DFT (r2SCAN) gives the F-43m ZnTe host with arsenic incorporated at 3.12% of the tellurium lattice positions (5.6×10²⁰ cm⁻³) (periodic array of neutral dopants, at the undoped r2SCAN+rVV10 lattice) (remark: not checked against measurements) an average linear lattice strain if the cell were allowed to relax of -0.273 %, a ratio of linear lattice strain to dopant concentration, ε/N of -4.91 Å³ and a calculated ΔEg from dopant-induced strain only of 0.042 eV.

DFT (r2SCAN) gives the F-43m AlSb host with germanium incorporated at 1.56% of the aluminum lattice positions (2.7×10²⁰ cm⁻³) (periodic array of neutral dopants, at the undoped r2SCAN+rVV10 lattice) (remark: not checked against measurements) an average linear lattice strain if the cell were allowed to relax of 0.036 %, a ratio of linear lattice strain to dopant concentration, ε/N of 1.35 Å³ and a calculated ΔEg from dopant-induced strain only of 0.001 eV.

DFT (r2SCAN) predicts that the F-43m InAs host with aluminum incorporated at 3.12% of the indium lattice positions (5.6×10²⁰ cm⁻³) (periodic array of neutral dopants, at the undoped r2SCAN+rVV10 lattice) (remark: not checked against measurements) has an average linear lattice strain if the cell were allowed to relax of -0.231 %, a ratio of linear lattice strain to dopant concentration, ε/N of -4.16 Å³ and a calculated ΔEg from dopant-induced strain only of 0.038 eV.

DFT (r2SCAN) predicts that GaAs (F-43m) with F on 6.25% of the As sites (1.4×10²¹ cm⁻³) (periodic array of neutral dopants, at the undoped r2SCAN lattice, site symmetry mm2) (remark: the host is distorted throughout the cell) has an average linear lattice strain if the cell were allowed to relax of -0.579 % and a ratio of linear lattice strain to dopant concentration, ε/N of -4.21 Å³.

r2SCAN+rVV10 predicts that Zr-substituted 2H-MoTe2 (P63/mmc, 4.17% of Mo replaced, N_Zr = 5.4×10²⁰ cm⁻³) (bulk layered crystal, periodic array of neutral dopants, at the undoped r2SCAN+rVV10 lattice, site symmetry mm2) (remark: not checked against measurements; another form is close in energy, and other methods may prefer it) has an average linear lattice strain if the cell were allowed to relax of 0.234 %, a lattice strain parallel to c on releasing the cell constraint of -0.164 %, a fractional change in lattice spacing normal to c if the supercell were relaxed of 0.433 %, a ratio of linear lattice strain to dopant concentration, ε/N of 4.32 Å³ and a calculated ΔEg from dopant-induced strain only of -0.020 eV.

DFT (r2SCAN) predicts that α-Ga2O3 (R-3c) with F at 4.17% of the O positions and a dopant density of 2.6 × 10²¹ /cm³ (periodic array of neutral dopants, at the undoped r2SCAN lattice) (remark: not checked against measurements) has an average linear lattice strain if the cell were allowed to relax of 0.685 %, a lattice strain parallel to c on releasing the cell constraint of 0.620 %, a fractional change in lattice spacing normal to c if the supercell were relaxed of 0.717 %, a ratio of linear lattice strain to dopant concentration, ε/N of 2.64 Å³ and a calculated ΔEg from dopant-induced strain only of -0.231 eV.

DFT (r2SCAN) predicts that the F-43m SiGe host with manganese incorporated at 3.12% of the germanium lattice positions (7.3×10²⁰ cm⁻³) (ordered alloy, periodic array of neutral dopants, at the undoped r2SCAN lattice) (remark: not checked against measurements) has an average linear lattice strain if the cell were allowed to relax of 0.044 %, a ratio of linear lattice strain to dopant concentration, ε/N of 0.60 Å³ and a calculated ΔEg from dopant-induced strain only of 0.002 eV.

DFT (r2SCAN) gives Al-site-doped AlN (P63mc, [Ga]/([Ga]+[Al]) = 2.78%, N_Ga = 1.3×10²¹ cm⁻³) (periodic array of neutral dopants, at the undoped r2SCAN lattice) (remark: not checked against measurements) an average linear lattice strain if the cell were allowed to relax of 0.094 %, a lattice strain parallel to c on releasing the cell constraint of 0.147 %, a fractional change in lattice spacing normal to c if the supercell were relaxed of 0.068 %, a ratio of linear lattice strain to dopant concentration, ε/N of 0.71 Å³ and a calculated ΔEg from dopant-induced strain only of -0.022 eV.

DFT (r2SCAN) gives N-site-doped AlN (P63mc, [P]/([P]+[N]) = 2.78%, N_P = 1.3×10²¹ cm⁻³) (periodic array of neutral dopants, at the undoped r2SCAN lattice) (remark: not checked against measurements) an average linear lattice strain if the cell were allowed to relax of 0.697 %, a lattice strain parallel to c on releasing the cell constraint of 0.721 %, a fractional change in lattice spacing normal to c if the supercell were relaxed of 0.685 %, a ratio of linear lattice strain to dopant concentration, ε/N of 5.22 Å³ and a calculated ΔEg from dopant-induced strain only of -0.190 eV.

DFT (r2SCAN) gives AlN (P63mc) with Se on 2.78% of the N sites (1.3×10²¹ cm⁻³) (periodic array of neutral dopants, at the undoped r2SCAN lattice, site symmetry m) (remark: not checked against measurements) an average linear lattice strain if the cell were allowed to relax of 0.812 %, a lattice strain parallel to c on releasing the cell constraint of 1.019 %, a fractional change in lattice spacing normal to c if the supercell were relaxed of 0.708 %, a ratio of linear lattice strain to dopant concentration, ε/N of 6.08 Å³ and a calculated ΔEg from dopant-induced strain only of -0.207 eV.

DFT (r2SCAN) gives the F-43m AlSb host with magnesium incorporated at 1.56% of the aluminum lattice positions (2.7×10²⁰ cm⁻³) (periodic array of neutral dopants, at the undoped r2SCAN+rVV10 lattice) (remark: not checked against measurements) an average linear lattice strain if the cell were allowed to relax of 0.063 %, a ratio of linear lattice strain to dopant concentration, ε/N of 2.35 Å³ and a calculated ΔEg from dopant-induced strain only of 0.003 eV.

DFT (r2SCAN) predicts that α-Ga2O3 (R-3c) with 1.56 % of the Ga atoms substituted by Ge, i.e. 6.5×10²⁰ Ge per cm³ (periodic array of neutral dopants, at the undoped r2SCAN lattice) (remark: not checked against measurements) has an average linear lattice strain if the cell were allowed to relax of 0.115 %, a lattice strain parallel to c on releasing the cell constraint of 0.104 %, a fractional change in lattice spacing normal to c if the supercell were relaxed of 0.120 %, a ratio of linear lattice strain to dopant concentration, ε/N of 1.77 Å³ and a calculated ΔEg from dopant-induced strain only of -0.039 eV.

r2SCAN+rVV10 gives 2H-MoS2 (space group P63/mmc) doped with 2.3×10²¹ cm⁻³ fluorine occupying 6.25% of the sulfur sites (bulk layered crystal, periodic array of neutral dopants, at the undoped r2SCAN+rVV10 lattice, site symmetry m) (remark: not checked against measurements; another form is close in energy, and other methods may prefer it) an average linear lattice strain if the cell were allowed to relax of -0.277 %, a lattice strain parallel to c on releasing the cell constraint of -0.358 %, a fractional change in lattice spacing normal to c if the supercell were relaxed of -0.236 %, a ratio of linear lattice strain to dopant concentration, ε/N of -1.20 Å³ and a calculated ΔEg from dopant-induced strain only of -0.015 eV.

DFT (r2SCAN) gives C-doped GaAlAs2 (P-4m2, 3.12% of Al sites substituted, 3.4×10²⁰ cm⁻³) (ordered alloy, periodic array of neutral dopants, at the undoped r2SCAN lattice) (remark: not checked against measurements) an average linear lattice strain if the cell were allowed to relax of -0.218 %, a lattice strain parallel to c on releasing the cell constraint of -0.209 %, a fractional change in lattice spacing normal to c if the supercell were relaxed of -0.223 %, a ratio of linear lattice strain to dopant concentration, ε/N of -6.39 Å³ and a calculated ΔEg from dopant-induced strain only of 0.021 eV.

DFT (r2SCAN) predicts that AlSb (F-43m) with O on 3.12% of the Sb sites (5.4×10²⁰ cm⁻³) (periodic array of neutral dopants, at the undoped r2SCAN+rVV10 lattice, site symmetry 3m) (remark: not checked against measurements) has an average linear lattice strain if the cell were allowed to relax of -0.651 %, a ratio of linear lattice strain to dopant concentration, ε/N of -12.17 Å³ and a calculated ΔEg from dopant-induced strain only of -0.027 eV.

DFT (r2SCAN) predicts that wurtzite-structure CdSe (P6₃mc) with an Ga concentration of 1.1×10²¹ cm⁻³, i.e. 6.25% of the Cd replaced (periodic array of neutral dopants, at the undoped r2SCAN+rVV10 lattice) (remark: not checked against measurements) has an average linear lattice strain if the cell were allowed to relax of -0.081 %, a lattice strain parallel to c on releasing the cell constraint of -0.189 %, a fractional change in lattice spacing normal to c if the supercell were relaxed of -0.028 %, a ratio of linear lattice strain to dopant concentration, ε/N of -0.74 Å³ and a calculated ΔEg from dopant-induced strain only of 0.009 eV.

DFT (r2SCAN) predicts that N-site-doped GaN (P63mc, [P]/([P]+[N]) = 6.25%, N_P = 2.7×10²¹ cm⁻³) (periodic array of neutral dopants, at the undoped r2SCAN lattice) (remark: not checked against measurements) has an average linear lattice strain if the cell were allowed to relax of 1.348 %, a lattice strain parallel to c on releasing the cell constraint of 1.466 %, a fractional change in lattice spacing normal to c if the supercell were relaxed of 1.289 %, a ratio of linear lattice strain to dopant concentration, ε/N of 4.91 Å³ and a calculated ΔEg from dopant-induced strain only of -0.277 eV.

DFT (r2SCAN) predicts that GaAlAs2 (space group P-4m2) with 12.5% of the Al atoms replaced by C (1.4×10²¹ cm⁻³) (ordered alloy, periodic array of neutral dopants, at the undoped r2SCAN lattice) (remark: not checked against measurements) has an average linear lattice strain if the cell were allowed to relax of -0.873 %, a lattice strain parallel to c on releasing the cell constraint of -0.835 %, a fractional change in lattice spacing normal to c if the supercell were relaxed of -0.892 %, a ratio of linear lattice strain to dopant concentration, ε/N of -6.38 Å³ and a calculated ΔEg from dopant-induced strain only of 0.083 eV.

DFT (r2SCAN) predicts that crystalline InGaZnO4 (R3m) containing 7.7×10²⁰ cm⁻³ of substitutional Ce on 6.25% of the Ga positions (crystal with Ga and Zn in separate layers, periodic array of neutral dopants, at the undoped r2SCAN lattice) (remark: not checked against measurements) has an average linear lattice strain if the cell were allowed to relax of 0.471 %, a lattice strain parallel to c on releasing the cell constraint of 0.446 %, a fractional change in lattice spacing normal to c if the supercell were relaxed of 0.484 %, a ratio of linear lattice strain to dopant concentration, ε/N of 6.15 Å³ and a calculated ΔEg from dopant-induced strain only of -0.054 eV.

DFT (r2SCAN) gives Si-doped GaAlAs2 (P-4m2, 3.12% of As sites substituted, 6.8×10²⁰ cm⁻³) (ordered alloy, periodic array of neutral dopants, at the undoped r2SCAN lattice) (remark: not checked against measurements) an average linear lattice strain if the cell were allowed to relax of 0.010 %, a lattice strain parallel to c on releasing the cell constraint of 0.060 %, a fractional change in lattice spacing normal to c if the supercell were relaxed of -0.015 %, a ratio of linear lattice strain to dopant concentration, ε/N of 0.15 Å³ and a calculated ΔEg from dopant-induced strain only of -0.002 eV.